DFT results

Crystal	Case	Theory	Remark	Result
the gas-phase dissociative ionization e⁻ + MoO2H2 → MoO2H + H⁺ + 2 e⁻	-	B2GP-PLYP-D3(BJ)//ωB97X-D3(BJ)	not checked against measurements	0 K thermochemical threshold energy 16.58 eV
the fifth transition state in the aqueous cleavage of the Si-O bond of Si(NH2)3-OSiH3 (a cluster model of silicon oxynitride) by HF with H3O⁺	3 further explicit waters, etchant at 1 mol/L, its parts already together, associative path; at this point: H transfer	ωB97M-V/SMD//B3LYP-D4	-	WBI(Si–O_leaving) 0.46; intrinsic atomic orbital (IAO) charge on the Si center 1.80 e; charge of the departing O atom in the intrinsic atomic orbital basis -0.91 e